First-principles data

Q: What does r²SCAN with hybrid band edges give for a film of a-Ti₀.₆B₀.₄O₁.₃₁N₀.₃₃ on GaN (remark: a learned potential made the glass)?
A: The valence-band offset ΔEv (barrier for holes from GaN into Ti₀.₆B₀.₄O₁.₃₁N₀.₃₃) is 0.255 eV.

Q: What does HSE06 with r²SCAN's spin-orbit shift give for a bilayer with PtSSe on top of PtTeSe?
A: The theoretical band gap of PtTeSe is 1.131 eV and the theoretical band gap of PtSSe is 2.111 eV.

Task: estimate the r²SCAN+rVV10 result for Pn3̄m SiC₂N₄(111) on R3̄c TeO₃(0001).
Answer: work of separation (WoS) 2.23 J m-2, shortest film–substrate distance 1.17 Å and interface dipole Δ -0.38 eV

Q: What does r²SCAN+rVV10 give for F-43m SiGe(110) on Cm ScAl3N4(010) [wurtzite (11-20)]?
A: The work of separation (WoS) is 1.81 J m-2, the shortest film–substrate distance is 1.77 Å and the interface dipole Δ is 1.94 eV.

Q: What does r2SCAN give for the interface between VSi₂ and Si(111), with Zn segregation?
A: The specific interfacial energy is 1.86 J m-2.

Q: What does r²SCAN+rVV10 with HSE06 band edges give for Al(001) on zinc blende-type SiC(110)?
A: The n-type SBH is 0.56 eV.
When Al on SiC is measured, the Schottky barrier for electrons is 1.3 eV (300 K, n-type; average where reported values spread).

Q: What does r²SCAN+rVV10 give for monolayer ZrSe2 on Au(100)?
A: The ideal work of separation (unrelaxed) is 0.722 J m-2, the interfacial spacing is 2.627 Å, the work function Φ of the contact is 5.178 eV and the vacuum level with the sheet relative to that without it is -0.059 eV.

Task: estimate the r2SCAN result for the interface between ZrGa and Ge(110).
Answer: specific interfacial energy 0.04 J m-2

Q: What does r²SCAN+rVV10 give for P4₁2₁2 Ti₅Si₄(100) on Fm3̄m LaH₂(111)?
A: The work of separation (WoS) is 2.22 J m-2, the shortest film–substrate distance is 1.89 Å and the work function of Ti₅Si₄ minus that of LaH₂ is 1.34 eV.

Task: estimate the r²SCAN+rVV10 with HSE06 band edges result for Pnma GeSe(100) on Fm3̄m HgF₂(111).
Answer: ΔEv (GeSe relative to HgF₂) 2.27 eV and ΔEc (GeSe relative to HgF₂) 1.12 eV

Task: estimate the r²SCAN+rVV10 with HSE06 band edges result for monolayer phosphorene in contact with TiS₂ (remark: this method failed a lab check: a barrier's change between two contacts, against spectra).
Answer: n-type SBH 1.295 eV and p-type SBH 0.222 eV

Task: estimate the r²SCAN+rVV10 with HSE06 band edges result for P63/mmc Cr2AlC(0001) on Cmc21 Si2N2O(100) (remark: this method failed a lab check: a barrier's change between two metals on one substrate).
Answer: n-type SBH 4.10 eV and p-type SBH 2.55 eV

Task: estimate the r²SCAN+rVV10 with HSE06 band edges result for I4₁/amd YPO₄(110) with a Fm3̄m LaSb(100) overlayer (remark: this method failed a lab check: a barrier's change between two metals on one substrate).
Answer: n-type SBH 2.48 eV and p-type SBH 5.39 eV

Q: What does r²SCAN+rVV10 give for F4̄3m GaSb(100) on F4̄3m AlSb(100), fit 2 (remark: this method missed its lab check)?
A: The ΔEc (GaSb relative to AlSb) is -0.48 eV.
When the interface of GaSb with AlSb is measured, the conduction band offset is 0.51 eV (in size, (100) face, AlSb on GaSb(100), photoemission).

Q: What does r2SCAN give for a film of a-Ta₀.₆Y₀.₄O₂.₁ on 4H-SiC (remark: a learned potential made the glass)?
A: The ρ (insulator) is 6.643 g/cm^3 and the insulator's high-frequency relative permittivity ε∞ is 3.876.

Task: estimate the r2SCAN result for a film of a-Dy₂Zr₂O₇ on monolayer MoS₂ (remark: a learned potential made the glass; this method failed its lab check).
Answer: ρ (insulator) 6.691 g/cm^3 and insulator's high-frequency relative permittivity ε∞ 4.094